DFT results

Ga1 Ni1 Pd1 Ti1 [F-43m, #216], (110) surface, film thickness 8.5 Å by vdW-DF-cx (remark: doubtful: it includes the strain energy of another functional's geometry) → specific surface energy 1.87 J/m2
tellurium dioxide [Fdd2, #43], (010) surface, film thickness 10.6 Å by PBEsol → specific surface energy 0.51 J/m2
SrPtZn [Pnma], (010) surface, 4.4 Å film by AM05 → specific surface energy 0.91 J/m2
Cu1 Ga1 Zr1 [Pnma, #62], (010) surface, film thickness 4.1 Å by r2SCAN+rVV10 → specific surface energy 2.00 J/m2
MgTe2 [Pnnm], (010) surface, 10.6 Å film by PBEsol → specific surface energy 0.36 J/m2
Fe5Co [P-3m1], (11-20) surface, 4.0 Å film by PBEsol → specific surface energy 2.78 J/m2
Rb2HfF6 [P-3m1], (11-20) surface, 9.1 Å film by PBEsol → specific surface energy 0.27 J/m2
Co1 Mn1 Ru1 Si1 [F-43m, #216], (110) surface, film thickness 8.1 Å by MACE-MPA-0 (machine-learned potential) → specific surface energy 2.01 J/m2
Mg2HgZnS4 [I-42m], (100) surface, 14.2 Å film by WC (remark: doubtful: it includes the strain energy of another functional's geometry) → specific surface energy 1.25 J/m2
Li2 Na2 P2 Sr1 [R-3m, #166], (11-20) surface, film thickness 6.6 Å by HSE12s (remark: doubtful: it includes the strain energy of another functional's geometry) → specific surface energy 0.76 J/m2
beta-MoNi4, (101) surface, film thickness 8.9 Å by r2SCAN+SOC (remark: doubtful: it includes the strain energy of another functional's geometry) → specific surface energy 3.00 J/m2
B1 Na1 O4 Ti1 [I-4, #82], (100) surface, film thickness 7.4 Å by MACE-MPA-0 (machine-learned potential) → specific surface energy 1.65 J/m2
Br5 In1 Tl4 [I4/m, #87], (100) surface, film thickness 20.7 Å by HSE06 → specific surface energy 0.07 J/m2
Ba2HgAsSb [P21/m], (010) surface, 9.4 Å film by HSE06 → specific surface energy 0.55 J/m2
Li1 Se4 Ti1 V1 [Cm, #8], (010) surface, film thickness 8.7 Å by MACE-MPA-0 (machine-learned potential) → specific surface energy 0.39 J/m2
Cl3 Cs1 K2 [Immm, #71], (010) surface, film thickness 9.8 Å by r²SCAN → specific surface energy 0.11 J/m2
Ag2 Ni1 Zn5 [I4/mmm, #139], (100) surface, film thickness 6.0 Å by MACE-MPA-0 (machine-learned potential) → specific surface energy 0.94 J/m2
CuInS2 [Pnma], (100) surface, 12.8 Å film by HSE06 → specific surface energy 0.23 J/m2
Fe3 Ir1 [R-3m, #166], (0001) surface, film thickness 5.1 Å by HSE06 (remark: doubtful: it includes the strain energy of another functional's geometry) → specific surface energy 2.80 J/m2
Ag2HgSnS3Te [Cm], (010) surface, 8.2 Å film by PBEsol → specific surface energy 0.27 J/m2
Ge1 O1 Sc1 [P4/nmm, #129], (100) surface, film thickness 3.7 Å by WC (remark: doubtful: it includes the strain energy of another functional's geometry) → specific surface energy 0.95 J/m2
BaIr [P63/mmc], (10-10) surface, 11.3 Å film by PBEsol (remark: doubtful: the cells may differ in a second way, such as a distortion that only some of them made, so their differences needn't come from the stated change) → specific surface energy 0.88 J/m2
Co1 Ga1 Li1 Ta1 [F-43m, #216], (110) surface, film thickness 4.1 Å by PBEsol → specific surface energy 2.07 J/m2
RbCaF3 [P4/mbm], (101) surface, 14.5 Å film by PBEsol+D3(BJ) (remark: doubtful: it includes the strain energy of another functional's geometry) → specific surface energy 0.81 J/m2